F4 Ge1 (C2/c) / HSE06+D3 (remark: doubtful: two programs disagree under rVV10) / a-axis lattice constant 9.186 angstrom / b lattice parameter 4.477 angstrom / length of lattice vector c 8.560 angstrom
Cd2SnGeAs4 (Ama2) / PBEsol / computed E_gap 0.0 eV
Ce2CN2O2 (P-3m1) / r2SCAN / highest spin magnetic moment among all atomic sites 0.921 Bohr magnetons
C₆H₈N₁₀O₁₀ (P1̄), pressurized to 6 GPa / HISS / effective mass of electrons 3.70 mₑ
Ba1 I6 Sr1 Tl2 (R3), ε_[0001] = +3%, uniaxial / PBE0 / computed E_gap 4.9 eV
Hg1 Pb1 Te2 (P4̄m2) / HSE06 / effective mass of electrons 0.19 mₑ
Hf1 O6 Si2 (C222), pressurized to 20 GPa / PBEsol / effective mass of electrons 0.69 mₑ
Fe1 O6 Pb2 Zn1 (R3), cell parameters taken from FeZnSn₂O₆ / PBEsol / net spin moment 0.2 μB per atom
Cd5 Se2 Te5 Zn2 (R3m), +2.4% uniaxial deformation along [0001], cell otherwise fixed / r2SCAN / computed E_gap 0.5 eV
Bi2 Fe1 O6 Ru1 (P4/mmm), pressurized to 5 GPa / PBEsol / atomic volume 12 Å³ per atom
Sb1 Sc4 Te4 (C2/m) / HSE06 / computed E_gap 0.0 eV
Ba2SrCdTe4 (Imma), Imma order with 62% unlike pairs / LDA / hole effective mass mh* harmonically averaged over directions 0.291 mₑ